Crystal  Case  Theory  Remark  Result
the reaction SiCl3CH3* → SiCl2CH3* + Cl* on Si-terminated tetragonal WSi2(112)  -  rev-vdW-DF2  this method missed its lab check  E$_a$ from the adsorbed reactant 0.65 eV; TS energy vs. gas-phase reactant 0.21 eV
dissociation of adsorbed Al(CH$_3$CH(CH$_2$)CH$_3$)Cl into adsorbed Al(CH$_3$CH(CH$_2$)CH$_3$) and adsorbed Cl on the Al-terminated Al$_3$Ti(110) surface  -  r²SCAN+rVV10//rev-vdW-DF2  the same calculation in rev-vdW-DF2 missed its lab check; the top lies below the separated reactants or products  E$_a$ from the adsorbed reactant 0.24 eV
SiI$_3$OCH(CH$_3$)$_2$* dissociation to CH$_3$CH(CH$_3$)O* + SiI$_3$* on Si-terminated TiSi$_2$ (C54) (111)  -  r²SCAN+rVV10//rev-vdW-DF2  the same calculation in rev-vdW-DF2 missed its lab check; only an estimate, as no saddle converged  E$_a$ from the adsorbed reactant 0.90 eV; TS energy vs. gas-phase reactant 0.10 eV
CH$_3$C(CH$_3$)NH* → CH$_3$C(CH$_3$)N* + H* on the Si-terminated Mo$_3$Si(110) surface  -  RPBE//rev-vdW-DF2  -  E$_a$ from the adsorbed reactant 1.01 eV; TS energy vs. gas-phase reactant 0.74 eV
the reaction BH* → B* + H* on Mo(110)  -  optB88-vdW//rev-vdW-DF2  the same calculation in rev-vdW-DF2 missed its lab check  E$_a$ from the adsorbed reactant 0.47 eV
AlH$_2$(N(CH$_3$)$_3$)* → AlH(N(CH$_3$)$_3$)* + H* on Al/Sc-terminated Al$_3$Sc(111)  -  optB88-vdW//rev-vdW-DF2  the same calculation in rev-vdW-DF2 missed its lab check  E$_a$ from the adsorbed reactant 0.45 eV
CH$_2$NH$_2$(ads) → CHNH$_2$(ads) + H(ads) on Ni-terminated δ-Ni$_2$Si(100) (axes b < a < c)  -  r²SCAN+rVV10//rev-vdW-DF2  the same calculation in rev-vdW-DF2 missed its lab check  E$_a$ from the adsorbed reactant 0.79 eV
SiH$_3$N(CH$_3$)$_2$* dissociation to N(CH$_3$)$_2$* + SiH$_3$* over the Ru/Si-terminated CsCl-type RuSi(110) slab  -  r²SCAN+rVV10//rev-vdW-DF2  the same calculation in rev-vdW-DF2 missed its lab check; the saddle has no imaginary mode on a rigid slab; it probably has a faster way to split  E$_a$ from the adsorbed reactant 1.15 eV; TS energy vs. gas-phase reactant -1.18 eV
surface reaction SiCl$_2$_ads → SiCl_ads + Cl_ads on single-crystal Ir(111)  -  RPBE//rev-vdW-DF2  -  E$_a$ from the adsorbed reactant 0.23 eV; TS energy vs. gas-phase reactant -2.41 eV
formation of CH$_3$* and CN* from CH$_3$NC* on the Mo/N-terminated (001) facet of β-phase Mo$_2$N  -  RPBE//rev-vdW-DF2  -  E$_a$ from the adsorbed reactant 1.48 eV
COOH* → CO* + OH* on Si-terminated IrSi(011) (lattice parameters b < a < c)  -  RPBE//rev-vdW-DF2  the saddle is mainly another motion than the bond's breaking  E$_a$ from the adsorbed reactant 0.93 eV
surface reaction OCHNCHC(O)O_ads → OCHNCHCO_ads + O_ads on single-crystal Cu(111)  -  RPBE//rev-vdW-DF2  -  E$_a$ from the adsorbed reactant 0.83 eV
dissociation of adsorbed SiHBr$_3$ into SiBr$_3$* and H* on Si-terminated t-MoSi$_2$(112) (tetragonal)  -  RPBE//rev-vdW-DF2  the reactant is unbound in this method, so this means little  E$_a$ from the adsorbed reactant 0.56 eV
CH$_2$CHCH* dissociation to CHCHCH* + H* on the NiSi(111) surface exposing both Ni and Si  -  rev-vdW-DF2  this method missed its lab check  E$_a$ from the adsorbed reactant 0.84 eV
reaction Ru(Me-amd)2(CO)* → Ru(Me-amd)2* + CO* on Ru(10-11)  Me-amd: N,N'-dimethylacetamidinate  RPBE//rev-vdW-DF2  -  E$_a$ from the adsorbed reactant 0.22 eV
H$_2$O* → OH* + H* on the Al-terminated Al$_3$Ta(110) surface  -  optB88-vdW//rev-vdW-DF2  the same calculation in rev-vdW-DF2 missed its lab check  E$_a$ from the adsorbed reactant 0.53 eV; TS energy vs. gas-phase reactant -0.02 eV
CHNH* dissociation to CNH* + H* on the CoAl(110) surface exposing both Al and Co  -  optB88-vdW//rev-vdW-DF2  the same calculation in rev-vdW-DF2 missed its lab check  E$_a$ from the adsorbed reactant 1.03 eV
SiBr$_3$Cl* → SiBr$_2$Cl* + Br* on the Si-terminated TaSi$_2$(10$\bar{1}$2) surface  -  r²SCAN+rVV10//rev-vdW-DF2  the same calculation in rev-vdW-DF2 missed its lab check  E$_a$ from the adsorbed reactant 0.42 eV; TS energy vs. gas-phase reactant -0.10 eV
the reaction Al(EtCp)I2* → AlI2* + (EtCp)* on Al/Ir-terminated IrAl(110)  -  r²SCAN+rVV10//rev-vdW-DF2  the same calculation in rev-vdW-DF2 missed its lab check; the barrier may be too low, as DFT didn't follow the whole path; the barrier may be far too high, as the path may not begin at the reactant's lowest pose  E$_a$ from the adsorbed reactant 1.09 eV; TS energy vs. gas-phase reactant -3.05 eV
SiCl$_4$* → SiCl$_3$* + Cl* on the Si-terminated CoSi$_2$(111) surface  -  RPBE//rev-vdW-DF2  the reactant is unbound in this method, so this means little  E$_a$ from the adsorbed reactant 1.40 eV
elementary step COH* → CO* + H* on the Al-terminated (110) surface of γ-TiAl  -  optB88-vdW//rev-vdW-DF2  the same calculation in rev-vdW-DF2 missed its lab check  E$_a$ from the adsorbed reactant 0.73 eV
the reaction W(C2H4)Cl4* → WCl4* + C2H4* on W(110)  -  r²SCAN+rVV10//rev-vdW-DF2  the same calculation in rev-vdW-DF2 missed its lab check  E$_a$ from the adsorbed reactant 0.66 eV
surface reaction CH$_3$NHCCH$_2$_ads → CH$_2$CNHCH$_2$_ads + H_ads on single-crystal Rh(111)  -  optB88-vdW//rev-vdW-DF2  the same calculation in rev-vdW-DF2 missed its lab check  E$_a$ from the adsorbed reactant 0.79 eV
the reaction CH3NH* → CH2NH* + H* on Hf/N-terminated HfN(100)  -  rev-vdW-DF2  this method missed its lab check; the program warned about an electronic state  E$_a$ from the adsorbed reactant 0.84 eV
the reaction CH3N(C)CH2CNCH3* → CH3N(C)CH2CNCH2* + H* on Co(0001)  -  rev-vdW-DF2  this method missed its lab check  E$_a$ from the adsorbed reactant 1.04 eV
HCHO* → CH$_2$* + O* on the Si-terminated NiSi$_2$(111) surface  -  RPBE//rev-vdW-DF2  -  E$_a$ from the adsorbed reactant 1.04 eV; TS energy vs. gas-phase reactant 0.14 eV
SiH$_3$N(CH$_3$)$_2$(a) → N(CH$_3$)$_2$(a) + SiH$_3$(a), CoSi(100), Co/Si termination  -  r²SCAN+rVV10//rev-vdW-DF2  the same calculation in rev-vdW-DF2 missed its lab check; it probably has a faster way to split; the slab's lower magnetic state isn't used  E$_a$ from the adsorbed reactant 1.12 eV; TS energy vs. gas-phase reactant -1.23 eV
the reaction Al(C2H5)Cl2* → AlCl2* + C2H5* on Al/Ni-terminated NiAl(110)  -  rev-vdW-DF2  this method missed its lab check  E$_a$ from the adsorbed reactant 0.69 eV; TS energy vs. gas-phase reactant -0.95 eV
CH$_2$CCH$_2$* dissociation to CH$_2$CCH* + H* on the RhAl(110) surface exposing both Al and Rh  -  optB88-vdW//rev-vdW-DF2  the same calculation in rev-vdW-DF2 missed its lab check  E$_a$ from the adsorbed reactant 0.94 eV; TS energy vs. gas-phase reactant -0.63 eV
the reaction Ta(NH2)F3* → TaF3* + NH2* on N-terminated ε-TaN(10-11)  -  r²SCAN+rVV10//rev-vdW-DF2  the same calculation in rev-vdW-DF2 missed its lab check  E$_a$ from the adsorbed reactant 0.75 eV
reaction Cu(P(CH3)3)(acac)* → Cu(acac)* + P(CH3)3* on Al-terminated θ-CuAl2(001)  acac: acetylacetonate  r²SCAN+rVV10//rev-vdW-DF2  the same calculation in rev-vdW-DF2 missed its lab check; a bond is so stretched that an adsorbate may be little more than its pieces; the barrier may be far too high, as the path may not begin at the reactant's lowest pose  E$_a$ from the adsorbed reactant 0.85 eV